monoclinic hafnia (P2₁/c), sulfur substituting for oxygen complexed with barium substituting for hafnium (S_O–Ba_Hf), charge +4, at a 3-fold site of O, C1 symmetry, local vibrational mode: the 3rd highest of 3, mainly a stretch of O-S / DFT-r2SCAN (remark: may lie within the host's longitudinal optical band) / mode kinetic energy fraction on O at 1.58 Å from the defect's S 0.51 / proportion of the vibrational mode's kinetic energy localised on the sulfur of the defect 0.31
α-quartz SiO2 (P3221), Hf on Si's site next to S on O's site, charge +3, spin 1/2, about C1 symmetry, nucleus: Hf with 6 O at 1.89 to 2.56 Å, part of the defect, 3.84 Å from the atom with the most spin / r2SCAN on HSE06 geometries (remark: the isotropic part lacks core polarization) / ¹⁷⁷Hf Fermi contact hyperfine interaction -1.04 MHz / dipolar ¹⁷⁷Hf hyperfine coupling constant T (A∥ = a_iso + 2T) 0.20 MHz
reaction Ir(hfac)(CO)2* + O* → Ir(hfac)(CO)* + CO2* on Ir(211), hfac: hexafluoroacetylacetonate / harmonic transition-state theory on optB88-vdW//rev-vdW-DF2 (remark: the same calculation in rev-vdW-DF2 missed its lab check on barriers; only an estimate, as no saddle converged) / log10 of the forward rate constant in s⁻¹ at 200 °C, per site at unit coverages -6.5 / log10 of the forward rate constant in s⁻¹ at 300 °C, per site at unit coverages -3.1 / log10 of the forward rate constant in s⁻¹ at 400 °C, per site at unit coverages -0.7 / log10 of the reverse rate coefficient in s⁻¹ per surface site at 300 °C, for unit coverages of the reacting species 2.1
amorphous HfF₄, ligand transfer F* + TiCl4 → Cl* + TiFCl3, which hands Cl to a top Hf atom (originally bonded to 6 F), 1.39 nm² supercell / r2SCAN+rVV10 (remark: not checked against measurements; one site of one small amorphous model) / most strongly bound state energy found, relative to the isolated reactants -1.10 eV / reaction energy from the most stable bound state found to the separated products 1.07 eV
gas-phase formation of RhClF₅ and SiCl₃F from RhF₆ and SiCl₄ via ligand exchange / PW6B95-D3(BJ)//ωB97X-D3(BJ) (remark: not checked against measurements) / enthalpy change of the reaction at 298 K -98.1 kJ/mol
the reaction NH3* + I* → NH2* + HI* on Mo(321) precovered with 6.3 I per nm², 1.11 nm² cell / harmonic transition-state theory on r2SCAN+rVV10//rev-vdW-DF2 (remark: the same calculation in rev-vdW-DF2 missed its lab check on clean surfaces' barriers) / log10 of the forward rate constant in s⁻¹ at 200 °C, per site at unit coverages -7.7 / log10 of the forward rate constant in s⁻¹ at 300 °C, per site at unit coverages -4.2 / log10 of the forward rate constant in s⁻¹ at 400 °C, per site at unit coverages -1.8
amorphous oxide of Ga and Zn in the atomic ratio 1:1, O atom (bonded to 1 Ga and 3 Zn; 3.34 Å from the defect) at an O vacancy holding one H (charge -1; as H on metal; the missing O was bonded to 2 Ga and 1 Zn; nearest metals Zn at 1.7 Å, Ga at 1.9 Å, Zn at 2.5 Å, Zn at 3.0 Å and Ga at 3.1 Å) / HSE06 on r2SCAN geometries (remark: such values missed their lab check; a learned potential made the glass; metals trap two of the electrons; includes a lasting rearrangement of the glass; the sign means little, as η is near 1) / ¹⁷O quadrupolar coupling constant C_Q -0.90 MHz
O vacancy near the interface of orthorhombic HfO₂(100) on amorphous Al₂O₃, at a depth of 5.9 Å inside the orthorhombic HfO₂, measured from interface 1, with 3 Hf nearest neighbours / HISS (remark: one site in one model; the same calculation in HSE06 missed its lab check) / defect effective U parameter centered on charge state 0 1.25 eV / defect effective U parameter centered on charge state -1 -0.15 eV
the reaction (CH3)2NNH2* → N(CH3)2* + NH2* on Ru(0001) precovered with 1.9 (MeCp) per nm², 1.59 nm² cell / harmonic transition-state theory on optB88-vdW//rev-vdW-DF2 (remark: the same calculation in rev-vdW-DF2 missed its lab check on clean surfaces' barriers; any barrier to entering the layer is left out; may be too fast, as any rise to the separated fragments isn't counted) / log10 of the reactive uptake coefficient at 300 °C, excluding site blocking by the layer 0.0
amorphous oxide of Ga and Zn in the atomic ratio 1:2, Zn atom (bonded to 4 O; to 5 O without the defect; 3.70 Å from the defect) at an O vacancy (charge 0; the missing O was bonded to 1 Ga and 3 Zn; nearest metals Zn at 1.4 Å, Zn at 1.8 Å, Zn at 1.8 Å, Ga at 3.2 Å and Zn at 3.2 Å) / HSE06 on r2SCAN geometries (remark: such values missed their lab check; a learned potential made the glass; includes a lasting rearrangement of the glass; the sign means little, as η is near 1) / ⁶⁷Zn quadrupole coupling C_Q (eQV_zz/h) -28.0 MHz
amorphous Ga₂O₃, O atom (bonded to 3 Ga; 3.12 Å from the defect) at interstitial H (charge -1; as H on metal; nearest metals Ga at 1.5 Å, Ga at 2.4 Å, Ga at 3.1 Å, Ga at 3.2 Å and Ga at 3.3 Å) / LAK on r2SCAN geometries (remark: such values missed their lab check; a learned potential made the glass; usually not the lowest form at this charge) / ¹⁷O quadrupolar coupling constant C_Q 4.95 MHz
Pca21-phase HfO₂ with strontium on 3.12% of its cation sites, 1.56% of its O sites vacant to compensate and a further 1.56% vacant without compensation, stress-free, Hf₃₁SrO₆₂ SQS supercell, one configuration / r2SCAN+rVV10 (remark: not checked against measurements) / a 5.239 Å / b-axis length 5.018 Å / c-axis lattice parameter 5.060 Å